First-principles data

Within PBE0-D4//rev-vdW-DF2, solid La(C11H21Si2)3 (C11H21Si2 has SMILES C[Si](C)(C)c1cc[c-]([Si](C)(C)C)c1) (molecular crystal, space group P21/c, 4 formula units per primitive cell, hypothetical packing copied from the Y analogue) (remark: the same calculation in rev-vdW-DF2 missed its lab check on differences between like compounds) is found to have an energy of sublimation in the static-lattice approximation of 152.8 kJ/mol, a molar enthalpy of sublimation at T = 298 K, taken as the electronic sublimation energy minus 2RT of 147.9 kJ/mol and a D4 dispersion contribution to the static sublimation energy of 190.6 kJ/mol.

An O atom (bonded to 3 Ga; 3.80 Å from the defect) at an O vacancy (charge +2; the missing O was bonded to 4 Ga; nearest metals Ga at 2.0 Å, Ga at 2.1 Å, Ga at 2.5 Å, Ga at 2.7 Å and Ga at 3.1 Å) in amorphous Ga₂O₃ (a-Ga₂O₃) was studied in HSE06 on r2SCAN geometries (remark: such values missed their lab check; a learned potential made the glass), where its C_Q (e²qQ/h) of ¹⁷O equals 6.86 MHz.

a substrate-free HfO₂ film with a thickness of 6 cation layers, cut parallel to the (001) plane of the polar Pca21 crystal (polar axis c, 1×2 cell, with 1 × (F⁻ added on the positive face and O replaced by F on the negative face) per 52 Å² cell) was studied in r2SCAN on r2SCAN+rVV10 geometries (remark: not checked against measurements; includes the effect of the field from its faces' net charge; rough, as the bare film leaves this phase), where its energy change ΔE on adding charges to the faces of the bare film by uptake of HF and loss of H₂O (per pair, negative when favoured) equals -0.199 eV.

Within LDA, a (001)-oriented SrTiO₃/SrHfO₃ perovskite superlattice (1 and 3 cation planes in turn, stress-free, space group Pc, pseudocubic axes a ≤ b) (remark: not checked against measurements; the cell is polar, so this may be a frozen ferroelectric's response; omits the quantum motion that keeps real SrTiO3 non-polar) is found to have an ionic polarization calculated from formal charges of 6.8 μC cm⁻².

a bilayer of GaSe-type GaInS2 (S-Ga-In-S from the bottom) on GaSe in AbbA BccB stacking (sites lettered from the bottom, anions in capitals, strained to a common lattice) was studied in rev-vdW-DF2 with spin-orbit coupling (remark: not checked against measurements), where its valence band maximum with respect to the top-side vacuum level, at 0.14 of the Γ→K distance equals -6.159 eV, its layer 1 character of the valence-band maximum (bottom layer = 1) equals 69 %, its layer 2 character of the valence-band maximum (bottom layer = 1) equals 31 %, its energy of the conduction band bottom at the zone centre with the top-side vacuum level set to zero equals -4.956 eV, its layer-resolved CBM weight (layer 1, numbered bottom to top) equals 15 % and its layer-resolved CBM weight (layer 2, numbered bottom to top) equals 85 %.

The etch step (*N)2(*NH)SiF + HF(g) + NH3(g) → (*N)2SiF2···*NH2 + NH3(g) (HF adding across the Si-N back bond (to *NH), with NH3 as the proton's relay) on a-Si₃N₄ (4.3 F nm⁻², 4.3 NH nm⁻²) (at the Si that starts bonded to F at 1.59, N at 1.69, N at 1.80 and N at 1.84 Å, 1.16 nm² cell) was studied in r2SCAN+rVV10 (remark: its edge-sharing tetrahedra may be unusually reactive; one patch of a glass that a learned potential made; one site of one small amorphous model; other bonds change too; the surface is metastable, as it has a lower form), where its ΔZPE of reaction (isolated reactants to isolated products) equals 0.15 eV.

An O atom (bonded to C and Si; one of 3 alike) of intact adsorbed (3-aminopropyl)triethoxysilane on a-SiO₂ (4.1 F/nm²) (coverage 0.69 per nm²) was studied in PBEsol ΔSCF on r2SCAN+rVV10 geometries (remark: not checked against measurements; one small patch, and a learned potential made the glass; the surface is metastable, as it has a lower form), where its core-level O 1s binding-energy shift (relative to O bonded to C and Si in gaseous APTES) equals 0.62 eV.

Within DD-PBE0 on HSE06 geometries, Si on Al's site next to Si on Al's site in θ-Al2O3 (C2/m) (charge +1, spin 1/2, on the Al site with 4 O at a mean 1.77 Å and the Al site with 4 O at a mean 1.77 Å, about Cs symmetry, nucleus: Si with 4 O at 1.67 to 1.73 Å, part of the defect and with the most spin, mean of 2 alike) (remark: this charge is never the stable one) is found to have a net unpaired spin inside the atomic Voronoi polyhedron of 0.269 electrons.